We ran rev-vdW-DF2//r2SCAN+rVV10 on trisilylamine adsorbed on fluorinated bixbyite Y2O3(111), with 3.1 bridging F per nm² (coverage 0.52 per nm², intact) (remark: not checked against measurements) and found that its E_slab+ads − E_slab − E_ads,free is -1.16 eV.

When adsorbed WBr5 on tetragonal WSi2(112) (Si termination, 6.4 Cl/nm² preadsorbed) (1.24 nm² cell) is calculated with r2SCAN+rVV10//rev-vdW-DF2 (remark: the same calculation in rev-vdW-DF2 missed its lab check on clean surfaces; the surface itself rearranges; the layer rearranges into a higher form than its reference, and a lower one may exist; the layer has a lower arrangement that the search missed; may include a further rebuilding of the surface), the chemisorption or physisorption energy (negative if bound) is -0.77 eV.

We ran r2SCAN+rVV10//rev-vdW-DF2 on CH2CCH2 adsorbed on a silicon-terminated NiSi2(111) slab precovered with 15.6 nickel atoms per nm² (1.15 nm² cell) (remark: the same calculation in rev-vdW-DF2 missed its lab check on clean surfaces) and found that its chemisorption or physisorption energy (negative if bound) is -1.77 eV and its weakening of adsorption relative to the clean surface (positive if weaker) is 0.55 eV.

When Al(CH3CH(CH2)CH3)3 adsorbed on Al/Sc-terminated Al3Sc(111) precovered with 10.3 Sc per nm² (2.03 nm² cell) is calculated with r2SCAN+rVV10//rev-vdW-DF2 (remark: the same calculation in rev-vdW-DF2 missed its lab check on clean surfaces; the surface itself rearranges; may include the slab's own magnetism), the chemisorption or physisorption energy (negative if bound) is -3.54 eV and the weakening of adsorption relative to the clean surface (positive if weaker) is -1.94 eV.

When hexafluoroacetylacetone (enol form) adsorbed on clean GaAs(110) (coverage 0.74 per nm², intact) is calculated with rev-vdW-DF2//r2SCAN+rVV10 (remark: the same calculation in r2SCAN+rVV10 missed its lab check), the E_slab+ads − E_slab − E_ads,free is -0.66 eV.

When MoCl5 on OH/H-terminated Ge(100)-(2×1), one of each per dimer, with the OH groups all on one side of the dimer row (coverage 0.78 per nm², intact) is calculated with ωB97M-V//r2SCAN+rVV10 (remark: not checked against measurements; a bond of the surface opens), the E_slab+ads − E_slab − E_ads,free is -2.17 eV.

When BCl3 adsorbate on a clean InAs(110) substrate (coverage 0.64 per nm², intact) is calculated with rev-vdW-DF2//r2SCAN+rVV10 (remark: the same calculation in r2SCAN+rVV10 missed its lab check), the E_slab+ads − E_slab − E_ads,free is -0.96 eV.

When Zr(NMe2)4 adsorbed on GaN(0001), with OH on three in four of the top Ga atoms and H2O on the rest (coverage 0.95 per nm², intact) is calculated with RPBE-D3//r2SCAN+rVV10 (remark: not checked against measurements; the slab has an unscreened polarization field; the surface is metastable, as it has a lower form; at best metastable, as a reacted form is lower in r2SCAN+rVV10), the E_slab+ads − E_slab − E_ads,free is -1.02 eV.

When Al(CH3)2Cl adsorbed on Al-terminated γ-TiAl(110) precovered with 4.4 N(CH3)2 per nm² (1.37 nm² cell) is calculated with optB88-vdW//rev-vdW-DF2 (remark: the same calculation in rev-vdW-DF2 missed its lab check on clean surfaces), the chemisorption or physisorption energy (negative if bound) is -0.65 eV.

We ran r2SCAN+rVV10 on SiH3(NiPr2) adsorbed on hydroxylated bixbyite In2O3(111), with 3.4 bridging OH per nm² (coverage 0.56 per nm², intact) (remark: not checked against measurements; at best metastable, as a reacted form is lower in r2SCAN+rVV10; a bond of the surface opens) and found that its E_slab+ads − E_slab − E_ads,free is -1.10 eV.

We ran rev-vdW-DF2//r2SCAN+rVV10 on SiMe3(NMe2) adsorbed on α-quartz SiO2(0001) with 9.7 F per nm² (coverage 0.70 per nm², intact) (remark: not checked against measurements) and found that its E_slab+ads − E_slab − E_ads,free is -0.30 eV.

We ran vdW-DF2 on Sn(NMe2)4 adsorbed on θ-TaN(0001), with a full layer of NH in the places of the next N (coverage 1.12 per nm², intact) (remark: not checked against measurements; an idealized termination) and found that its E_slab+ads − E_slab − E_ads,free is -0.82 eV.

When SiH4 adsorbed on Mo(321) with an I precoverage of 6.3 nm⁻² (1.11 nm² cell) is calculated with rev-vdW-DF2 (remark: this method missed its lab check on clean surfaces; an adsorbed state may be short-lived; it may split as it lands), the chemisorption or physisorption energy (negative if bound) is -1.03 eV.

We ran rev-vdW-DF2 on Rh(hfac)(CO)2 adsorbed on Rh(111) precovered with 15.9 Zn per nm² (1.57 nm² cell, hfac: hexafluoroacetylacetonate) (remark: this method missed its lab check on clean surfaces) and found that its chemisorption or physisorption energy (negative if bound) is -0.95 eV and its weakening of adsorption relative to the clean surface (positive if weaker) is 2.43 eV.

We ran rev-vdW-DF2 on CF4 on clean Al(111) (coverage 0.91 per nm², intact) (remark: the same calculation in r2SCAN+rVV10 missed its lab check) and found that its E_slab+ads − E_slab − E_ads,free is -0.13 eV.

We ran RPBE-D3//r2SCAN+rVV10 on pyridine adsorbed on fluorinated α-Al2O3(1-102), with 8.2 terminal F and 8.2 bridging F per nm² (coverage 0.82 per nm², intact) (remark: not checked against measurements; the surface is metastable, as it has a lower form; a bond of the surface opens) and found that its E_slab+ads − E_slab − E_ads,free is -2.25 eV.